Calculated properties

amorphous phase of In-Ga-Zn-O with 1:2:1 cation stoichiometry, Ga atom (bonded to 4 O; 3.57 Å from the defect) at interstitial H (charge -1; as a hydroxyl; nearest metals Ga at 2.5 Å, Ga at 2.6 Å, Zn at 2.6 Å, In at 2.8 Å and Ga at 2.8 Å) / r²SCAN (remark: such values missed their lab check; a learned potential made the glass; it may ionize in a larger cell; metals trap two of the electrons, and in HSE06 such forms are almost never as stable as charge +1; the sign means little, as η is near 1) / ⁷¹Ga QCC (C_Q) 14.6 MHz / asymmetry parameter η of the electric field gradient tensor 0.94
amorphous phase of In-Ga-Zn-O with 1:3:6 cation stoichiometry, Ga atom (bonded to 4 O; 3.86 Å from the defect) at an O vacancy holding two H (charge +2; as one H on metal and a hydroxyl; the missing O was bonded to 1 In, 1 Ga and 1 Zn; nearest metals Ga at 2.1 Å, Zn at 2.5 Å, In at 2.7 Å, Zn at 3.3 Å and Ga at 3.5 Å) / HSE06 on r2SCAN geometries (remark: such values missed their lab check; a learned potential made the glass) / ⁷¹Ga QCC (C_Q) -19.3 MHz
amorphous InGaZnO4 (cooled at 270 K/ps), Ga atom (bonded to 5 O at 1.90 to 2.11 Å), defect-free, quenched sample 4 / HSE06 on r2SCAN geometries (remark: such values missed their lab check; a learned potential made the glass) / ⁷¹Ga QCC (C_Q) -11.6 MHz
amorphous In-Ga-Zn oxide (In:Ga:Zn = 4:2:3), Ga atom (bonded to 4 O; to 5 O without the defect; 2.05 Å from the defect) at an O vacancy (charge +2; the missing O was bonded to 2 In, 1 Ga and 1 Zn; nearest metals Ga at 2.0 Å, In at 2.1 Å, In at 2.5 Å, Zn at 2.6 Å and Zn at 3.2 Å) / HSE06 on r2SCAN geometries (remark: such values missed their lab check; a learned potential made the glass) / ⁷¹Ga QCC (C_Q) 16.0 MHz
Ga2O3 in the amorphous phase, Ga atom (bonded to 5 O; 3.47 Å from the defect) at an O vacancy (charge +2; the missing O was bonded to 3 Ga; nearest metals Ga at 1.7 Å, Ga at 2.0 Å, Ga at 2.0 Å, Ga at 3.0 Å and Ga at 3.5 Å) / r²SCAN (remark: such values missed their lab check; a learned potential made the glass; includes a lasting rearrangement of the glass) / ⁷¹Ga QCC (C_Q) -20.5 MHz / asymmetry parameter η of the electric field gradient tensor 0.70
amorphous phase of In-Ga-Zn-O with 3:2:1 cation stoichiometry, Ga atom (bonded to 6 O at 1.94 to 2.06 Å), undefected host, quenched structure no. 2 / r²SCAN (remark: such values missed their lab check; a learned potential made the glass) / ⁷¹Ga QCC (C_Q) 7.0 MHz / asymmetry parameter η of the electric field gradient tensor 0.79
amorphous indium gallium oxide with an atomic In:Ga ratio of 1:1, Ga atom (bonded to 4 O; 2.99 Å from the defect) at an O vacancy holding one H (charge +1; as H on metal; the missing O was bonded to 3 In and 1 Ga; nearest metals Ga at 1.8 Å, In at 2.3 Å, In at 2.4 Å, Ga at 3.2 Å and In at 3.3 Å) / r²SCAN (remark: such values missed their lab check; a learned potential made the glass) / ⁷¹Ga QCC (C_Q) 9.9 MHz / asymmetry parameter η of the electric field gradient tensor 0.69
amorphous indium gallium oxide with an atomic In:Ga ratio of 2:1, Ga atom (bonded to 5 O; 3.92 Å from the defect) at interstitial H (charge +1; as a hydroxyl; nearest metals In at 2.5 Å, In at 2.6 Å, Ga at 2.6 Å, In at 2.6 Å and In at 2.7 Å) / LAK on r2SCAN geometries (remark: such values missed their lab check; a learned potential made the glass) / ⁷¹Ga QCC (C_Q) 10.0 MHz
amorphous gallium zinc oxide with an atomic Ga:Zn ratio of 2:1, Ga atom (bonded to 4 O; 3.55 Å from the defect) (the higher in coupling of 2 such) at an O vacancy holding two H (charge +2; as one H on metal and a hydroxyl; the missing O was bonded to 3 Ga; nearest metals Ga at 1.6 Å, Ga at 2.0 Å, Ga at 2.3 Å, Zn at 3.1 Å and Ga at 3.2 Å) / LAK on r2SCAN geometries (remark: such values missed their lab check; a learned potential made the glass) / ⁷¹Ga QCC (C_Q) 20.0 MHz
amorphous indium gallium oxide with an atomic In:Ga ratio of 1:2, Ga atom (bonded to 5 O; to 4 O without the defect; 3.83 Å from the defect) at interstitial H (charge -1; as a hydroxyl; nearest metals Ga at 2.5 Å, In at 2.6 Å, Ga at 2.7 Å, In at 2.7 Å and In at 3.5 Å) / HSE06 on r2SCAN geometries (remark: such values missed their lab check; a learned potential made the glass; metals trap two of the electrons, and in HSE06 such forms are almost never as stable as charge +1; includes a lasting rearrangement of the glass) / ⁷¹Ga QCC (C_Q) 11.6 MHz
amorphous phase of In-Ga-Zn-O with 2:1:2 cation stoichiometry, Ga atom (bonded to 4 O; 3.82 Å from the defect) at interstitial H (charge -1; as a hydroxyl; nearest metals Zn at 2.6 Å, In at 2.7 Å, In at 2.7 Å, Zn at 2.9 Å and In at 2.9 Å) / LAK on r2SCAN geometries (remark: such values missed their lab check; a learned potential made the glass; it may ionize in a larger cell; metals trap two of the electrons, and in HSE06 such forms are almost never as stable as charge +1) / ⁷¹Ga QCC (C_Q) -16.5 MHz
amorphous gallium zinc oxide with an atomic Ga:Zn ratio of 5:1, Ga atom (bonded to 5 O; 3.71 Å from the defect) at an O vacancy (charge +2; the missing O was bonded to 2 Ga and 1 Zn; nearest metals Ga at 2.0 Å, Zn at 2.4 Å, Ga at 2.9 Å, Ga at 3.0 Å and Ga at 3.1 Å) / HSE06 on r2SCAN geometries (remark: such values missed their lab check; a learned potential made the glass; includes a lasting rearrangement of the glass) / ⁷¹Ga QCC (C_Q) -11.0 MHz
amorphous In-Ga-Zn oxide (In:Ga:Zn = 1:3:2), Ga atom (bonded to 4 O at 1.79 to 1.86 Å) (the higher in coupling of 2 such), defect-free, quenched sample 1 / r²SCAN (remark: such values missed their lab check; a learned potential made the glass) / ⁷¹Ga QCC (C_Q) 16.4 MHz / asymmetry parameter η of the electric field gradient tensor 0.37
amorphous phase of In-Ga-Zn-O with 2:3:1 cation stoichiometry, Ga atom (bonded to 4 O; 3.07 Å from the defect) at an O vacancy holding one H (charge -1; as H on metal; the missing O was bonded to 1 In and 2 Ga; nearest metals Ga at 1.6 Å, Ga at 2.2 Å, In at 2.5 Å, Ga at 2.7 Å and Ga at 3.5 Å) / r²SCAN (remark: such values missed their lab check; a learned potential made the glass; it may ionize in a larger cell; metals trap two of the electrons, and in HSE06 such forms are almost never as stable as charge +1) / ⁷¹Ga QCC (C_Q) -25.9 MHz / asymmetry parameter η of the electric field gradient tensor 0.82
amorphous phase of In-Ga-Zn-O with 2:2:1 cation stoichiometry, Ga atom (bonded to 4 O at 1.81 to 1.90 Å), undefected host, quenched structure no. 5 / r2SCAN with semicore states (remark: such values missed their lab check; a learned potential made the glass; the sign means little, as η is near 1) / ⁷¹Ga QCC (C_Q) 23.6 MHz
amorphous phase of In-Ga-Zn-O with 3:1:1 cation stoichiometry, Ga atom (bonded to 5 O at 1.92 to 2.06 Å), undefected host, quenched structure no. 2 / r2SCAN with semicore states (remark: such values missed their lab check; a learned potential made the glass) / ⁷¹Ga QCC (C_Q) 10.6 MHz